[HISS] vacant O site near the amorphous HfO₂/monolayer WS₂ interface, z = 5.2 Å into a-HfO₂ (z = 0 at interface 1), bonding neighbors: 4 Hf (remark: one site in one model; one charge is only metastable; the same calculation in HSE06 missed its lab check): Et − EV (+1/0, ML WS₂) = 2.33 eV